diffusion of the interstitial O along the Σ3 (111)[1-10] symmetric tilt grain boundary in CsCl-type IrAl was studied in r2SCAN (remark: not checked against measurements), where its migration barrier along [1-10] equals 0.57 eV, its migration barrier along [11-2] equals 0.57 eV, its lowest activation energy for migration along the boundary minus that in the bulk equals 0.31 eV and its migration barrier in the easiest direction minus the bulk's, plus the segregation energy equals -2.23 eV.

Within PBEsol ΔSCF on r2SCAN+rVV10 geometries, an O atom (bonded to S) of intact adsorbed MeSO3H on Ru(0001), with a quarter layer of O in hcp hollows (2×2) (coverage 0.99 per nm²) (remark: not checked against measurements; at best metastable, as a reacted form is lower) is found to have a core-level O 1s binding-energy shift (relative to O bonded to S in gaseous MeSO3H, after adding the adsorbate-free surface's work function) of -1.28 eV.

the reaction Al(CH3CH(CH2)CH3)2F* → Al(CH3CH(CH2)CH3)F* + CH3CH(CH2)CH3* on Al/Rh-terminated RhAl(110) was studied in RPBE//rev-vdW-DF2 (remark: this method puts whole depositions too far uphill), where its reaction energy E<sub>rxn</sub>, non-interacting separate adsorbates equals -0.37 eV.

the gas-phase dissociation Fe(CO)4(SMe2) → Fe(CO)3(SMe2) + CO was studied in PBE0-D3(BJ)//ωB97X-D3(BJ) (remark: not checked against measurements; the double hybrid and the other functionals disagree; a ground state's spin is unsure), where its energy required to break the bond at T = 0 K equals 1.34 eV.